{"formula": "L21 MnAu2Al", "case": "(110) surface, slab thickness = 6.8 Å", "xc": "RPBE", "remark": "doubtful: it includes the strain energy of another functional's geometry", "surface energy γ [J m-2]": 0.76}
{"formula": "TaAl", "sg": "P-6m2", "case": "(11-20) surface, slab thickness = 8.8 Å", "xc": "DFT (PBE)", "surface energy γ [J m-2]": 2.10}
{"formula": "alpha-NaHg", "case": "(001) surface, slab thickness = 10.7 Å", "xc": "PET-OMat-S (machine-learned potential)", "surface energy γ [J m-2]": 0.24}
{"formula": "MoCoNiCu", "sg": "I-4m2", "case": "(100) surface, 3.6 Å film", "xc": "DFT (PBE)", "surface energy γ [J m-2]": 2.04}
{"formula": "rutile-type iridium dioxide", "case": "(001) surface, slab thickness = 7.9 Å", "xc": "PET-MAD-S 1.6 (machine-learned potential)", "surface energy γ [J m-2]": 2.94}
{"formula": "RuIrO4", "sg": "P-42_1m", "case": "(100) surface, slab thickness = 6.7 Å", "xc": "MACE-MPA-0 (machine-learned potential)", "surface energy γ [J m-2]": 1.58}
{"formula": "AuIn4", "sg": "Ccce", "case": "(110) surface, 8.5 Å film", "xc": "r2SCAN meta-GGA", "surface energy γ [J m-2]": 0.55}
{"formula": "marshite (cuprous iodide)", "case": "(110) surface, slab thickness = 4.2 Å", "xc": "PET-MAD-S 1.6+D3(BJ) (machine-learned potential)", "surface energy γ [J m-2]": 0.28}
{"formula": "Fe2Si (diiron silicide)", "sg": "I4/mmm", "case": "(001) surface, slab thickness = 17.6 Å", "xc": "DFT-LDA", "remark": "doubtful: it includes the strain energy of another functional's geometry", "surface energy γ [J m-2]": 3.73}
{"formula": "KF", "sg": "Fm-3m", "case": "(001) surface, 21.2 Å film", "xc": "PET-MAD-S 1.6+D3(BJ) (machine-learned potential)", "surface energy γ [J m-2]": 0.34}
{"formula": "SrCdSi3", "sg": "I4mm", "case": "(100) surface, slab thickness = 7.0 Å", "xc": "r²SCAN+D4", "remark": "doubtful: it includes the strain energy of another functional's geometry", "surface energy γ [J m-2]": 0.60}
{"formula": "Pb4CdSTe4", "sg": "R3m", "case": "(11-20) surface, slab thickness = 8.8 Å", "xc": "DFT (PBEsol)", "surface energy γ [J m-2]": 0.28}